First-principles data

PET-OMat-S+D3(BJ) (machine-learned potential) gives monoclinic MgCuAlTe3 (space group Cm) an energy of formation of -0.4 eV/atom.

WC gives V2Bi5O12 (space group C2/m) (spins ferromagnetic) (remark: doubtful: it includes the strain energy of another functional's geometry) an energy of formation of -1.8 eV/atom.